We ran PBEsol on rescaled r2SCAN geometries on a freestanding 0.44-nm-diameter nanowire oriented along the [110] direction of rhodium silicide (P2_13) (8 atoms per unit cell, composition Rh4Si4, T = 300 K, transport along the wire axis) (remark: not checked against measurements; partly reconstructed from the ideal cut) and found that its G_ball (ΔEF = -0.2 eV) is 1.10 G₀, its G_ball (ΔEF = -0.1 eV) is 1.21 G₀, its G_ball (ΔEF = +0.1 eV) is 1.01 G₀ and its G_ball (ΔEF = +0.2 eV) is 0.984 G₀. When a freestanding 0.57-nm-diameter nanowire oriented along the [100] direction of gold (Fm-3m) (6-atom repeat unit, axial transport at 300 K) is calculated with PBEsol on rescaled r2SCAN geometries (remark: not checked against measurements; partly reconstructed from the ideal cut), the G_ball (ΔEF = -0.2 eV) is 3.99 G₀, the G_ball (ΔEF = -0.1 eV) is 3.26 G₀, the G_ball (ΔEF = +0.1 eV) is 3.00 G₀ and the G_ball (ΔEF = +0.2 eV) is 3.00 G₀. We ran r²SCAN on a freestanding 0.94-nm-diameter nanowire oriented along the [111] direction of molybdenum (Im-3m) (12-atom repeat unit, axial transport at 300 K) (remark: not checked against measurements; magnetic here, unlike the bulk, perhaps spuriously; functionals differ widely on its moments; another spin state competes; the k-mesh may miscount a channel) and found that its ballistic conductance is 10.2 G₀, its area-specific ballistic conductance G_bal/A is 1.15 ×10¹⁵ S/m², its per-area ballistic conductance ratio (G/A)/(G/A)_bulk is 0.951, its bulk-normalized conductivity (CRTA, same τ as bulk) is 0.588 and its majority-spin ballistic conductance fraction G_maj/(G_maj + G_min) is 49 %. We ran RPBE on rescaled PBEsol geometries on a freestanding 0.73-nm-diameter nanowire oriented along the [111] direction of platinum (Fm-3m) (19-atom repeat unit, axial transport at 300 K) (remark: not checked against measurements) and found that its G_ball (ΔEF = -0.2 eV) is 4.77 G₀, its G_ball (ΔEF = -0.1 eV) is 5.68 G₀, its G_ball (ΔEF = +0.1 eV) is 5.59 G₀ and its G_ball (ΔEF = +0.2 eV) is 4.78 G₀.